Calculated properties

Crystal & Space group & System & Theory & Remark & Result & experiment \\
\hline
AgCuGeSe$_3$ & Cc, no. 9 & (010)-oriented surface, slab thickness = 12.1 Å & r2SCAN & - & VBM depth below vacuum 5.17 eV & - \\
Ti$_3$WNi$_2$ & P4/mmm, no. 123 & - & r2SCAN & - & volume per atom 14.3 A^3/atom & - \\
monoclinic HfO2 & P21/c & (110) surface, 10.8 Å film & PBEsol & - & EA 2.00 eV & HfO2 (phase not stated): electron affinity 2.7 eV \\
KTlCl$_2$ & R-3m, no. 166 & neutral V$_{Tl}$, 28-atom supercell & r²SCAN+rVV10 & - & calculated largest gap near E$_F$ 4.213 eV; calculated HOMO-LUMO gap 0.000 eV & - \\
ordered Sr$_{0.2}$Ca$_{0.8}$S & C2/m, no. 12 & - & PBEsol & - & E$_f$ -2.21 eV atom⁻¹ & - \\
ordered In$_{0.5}$Ga$_{0.5}$P$_{0.75}$Sb$_{0.25}$ & P3m1, no. 156 & Ge$_{P}$ (site 1 of 3), 1 in every 12 substituted & r2SCAN & doubtful & substitution energy 1.18 eV & - \\
SnPd2Er & - & (110)-oriented slab, ~9 Å thick & PBEsol & - & work function 3.24 eV & - \\
ordered Ge$_{0.5}$SiSn$_{0.5}$C & Pmm2, no. 25 & B$_{C}$ (next to 4 Si), 1 in every 8 substituted & r2SCAN & - & a 3.182 Å; cell parameter along the b axis 11.37 Å; cell length c 5.001 Å; average distance from the impurity site to the 4 nearest atoms 1.980 Å; per-atom volume change ΔV/V$_0$ 1.892 % & - \\
Hf$_2$ZrSnS$_8$ & Pm, no. 6 & ultrathin sheet, thickness of 2 layers & rev-vdW-DF2 & - & EA 5.92 eV & - \\
Hf$_3$Zr$_2$Ge$_3$ & P6$_3$/mcm, no. 193 & In$_{Ge}$, 1 in every 12 substituted & r2SCAN & - & substitution energy 1.59 eV & - \\
Mn$_2$Co$_3$Ni$_3$ & P4mm, no. 99 & neutral V$_{Ni}$ (next to 4 Co, 4 Mn and 4 Ni), 32-atom supercell & HSE06 & - & net spin magnetisation per cell 62.15 Bohr magnetons; max. atomic spin moment m$_s$ 3.934 Bohr magnetons & - \\
1T-NbTe$_2$ & - & Sn$_{Te}$, doped with 25% tin & HSE12s & - & density of states within about 0.4 eV of the Fermi energy 0.509 states/eV per atom & - \\
AsP3 & Pm & sheet, 3 layers & LDA & - & calculated smallest valence-to-conduction band gap at the same k-point 0.611 eV & - \\
PdAu$_6$In$_2$ & C2/m, no. 12 & (100)-oriented surface, slab thickness = 8.9 Å & HSE06 & - & work function 4.46 eV & - \\
ordered Ta$_{0.75}$Nb$_{0.25}$W$_2$ & P3m1, no. 156 & neutral V$_{W}$ (site 2 of 8), 36-atom supercell & GAM & - & density of states within about 0.4 eV of the Fermi energy 0.667 states/eV per atom & - \\
Sc3Ru2Ga & P4/mmm & (101) surface, 12.2 Å film & N12 & doubtful: it includes the strain energy of another functional's geometry & E$_{surf}$ 2.14 J/m² & - \\
SrTlO$_2$Br & P2$_1$/m, no. 11 & (001)-oriented surface, slab thickness = 16.4 Å & HSE06 & - & E$_{surf}$ 0.46 J/m² & - \\
Sr$_2$Zn$_3$Al$_4$Si & P-4m2, no. 115 & neutral Al$_{i}$, 30-atom supercell & PBEsol & - & density of states within about 0.4 eV of the Fermi energy 0.325 states/eV per atom & - \\
Ti$_3$W$_3$Al$_2$ & R32, no. 155 & (10-10)-oriented surface, slab thickness = 8.2 Å & r2SCAN & - & work function 4.01 eV & - \\
Ba5Ga & P4/mmm & (110) surface, 11.7 Å film & rVV10 & - & E$_{surf}$ 0.44 J/m² & - \\
Pb$_2$CdS$_3$ & Immm, no. 71 & (001)-oriented surface, slab thickness = 18.2 Å & HSE06 & - & EA 3.46 eV & - \\
AgIn$_2$PSe$_2$ & I-4m2, no. 119 & (100)-oriented surface, slab thickness = 6.3 Å & MS1 & doubtful: it includes the strain energy of another functional's geometry & E$_{surf}$ 0.49 J/m² & - \\
KLiCrO$_4$ & I-4, no. 82 & (100)-oriented surface, slab thickness = 13.8 Å & PBEsol+U & - & VBM depth below vacuum 6.49 eV & - \\
TaMo3Se8 & Imm2 & Bi substituting for Mo (site 2 of 2), 1 in 6 & MACE-MPA-0 (machine-learned potential) & doubtful: it includes the strain energy of another functional's geometry & substitution energy 4.27 eV & - \\